[r2SCAN+D4] Al₄CdP₄Te (R3m): volume = 22.6 Å³/atom